Calculated properties

sodium tantalate (#161) | r2SCAN, for one domain at 0 K | unsigned longitudinal piezoelectric modulus d in the c direction: 24.7 pC/N
Rb6HgS4 (P63mc) | r2SCAN+rVV10, for one domain at 0 K | unsigned longitudinal piezoelectric modulus d in the c direction: 29.1 pC/N
Zn₂NBr (#33) | r2SCAN+rVV10, for one domain at 0 K | unsigned longitudinal piezoelectric modulus d in the c direction: 3.6 pC/N
wurtz-stannite Li₂CdGeO₄ | r2SCAN, for one domain at 0 K | unsigned longitudinal piezoelectric modulus d in the c direction: 11.9 pC/N
Ba₃Ti₂O₇ (#42) | r2SCAN, for one domain at 0 K | unsigned longitudinal piezoelectric modulus d in the c direction: 23.7 pC/N
Na₇(HPO₄)₂(PO₄) (#31) | r2SCAN, for one domain at 0 K | unsigned longitudinal piezoelectric modulus d in the c direction: 21.2 pC/N
Ba3ZnO4 (R3m) | r2SCAN, for one domain at 0 K | unsigned longitudinal piezoelectric modulus d in the c direction: 10.2 pC/N
Zr3GeO8 (I-42m) | PBEsol, for one domain at 0 K | unsigned longitudinal piezoelectric modulus d in the c direction: 0.0 pC/N
RbHClF (Ima2) | r2SCAN, for one domain at 0 K | unsigned longitudinal piezoelectric modulus d in the c direction: 28.5 pC/N
Ba₂MoO₅ (#99) | r2SCAN, for one domain at 0 K | unsigned longitudinal piezoelectric modulus d in the c direction: 22.6 pC/N
Na2ScIO6 (R-3) | a symmetry test for piezoelectricity | unsigned longitudinal piezoelectric modulus d in the c direction: 0.0 pC/N | maximum electromechanical coupling coefficient k_t²: 0.0 % | maximum longitudinal piezoelectric strain coefficient: 0.0 pC/N | maximum longitudinal piezoelectric stress coefficient: 0.00 C m⁻² | largest thin-film transverse piezoelectric coefficient e31,f: 0.00 C m⁻² | piezoelectric voltage coefficient g33 along the direction of its maximum: 0 mV m/N
InPS₄ (#7) | r2SCAN+rVV10, for one domain at 0 K | unsigned longitudinal piezoelectric modulus d in the c direction: 3.6 pC/N